CdTe(010) (Pnma, No. 62), 9.5 Å thick
functional: SevenNet-0 (machine-learned potential)
surface energy: 0.12 J/m²

PtPd9Au2 (P4/mmm, No. 123), Cu dopant on a Pd site (site 2 of 4), substitution level 1/18
functional: HSE06
remark: doubtful: the cells may differ in a second way, such as a distortion that only some of them made, so their differences needn't come from the stated change
density of states within about 0.4 eV of the Fermi level: 0.872 states/eV per atom

Ta2W, (001) film, about 10 Å thick
functional: r²SCAN
work function: 4.00 eV

Sc4GaN3 (P6_3/mmc, No. 194), W dopant on a Sc site (3-fold site), doped with 12.5% tungsten
functional: HISS+SOC
density of states within about 0.4 eV of the Fermi level: 0.226 states/eV per atom